aqueous [Fe(C<sub>2</sub>H<sub>4</sub>NO<sub>2</sub>)<sub>3</sub>] complex, octahedral, sextet, ligand bound by 3 amine N and 3 carboxyl O; ligand, in any protonation state: glycinate
functional: B3LYP-D4/C-PCM with 12 explicit outer waters
average Fe–O(carboxyl) bond length: 2.017 Å
mean Fe–N_amine distance: 2.147 Å
number of solute–outer water hydrogen bonds with the solute as donor: 4
count of accepted hydrogen bonds from outer-sphere water: 6

aqueous [Fe(C<sub>10</sub>H<sub>13</sub>N<sub>2</sub>O<sub>8</sub>)(H<sub>2</sub>O)] complex, pentagonal bipyramidal, sextet, ligand bound by 2 amine N and 4 carboxyl O, protonated at carboxyl O; ligand, in any protonation state: ethylenediaminetetraacetate
functional: B3LYP-D4/C-PCM with 12 explicit outer waters
average Fe–O(carboxyl) bond length: 2.049 Å
mean Fe–N_amine distance: 2.384 Å
mean Fe–O(H2O) bond length: 2.153 Å
number of solute–outer water hydrogen bonds with the solute as donor: 3
count of accepted hydrogen bonds from outer-sphere water: 8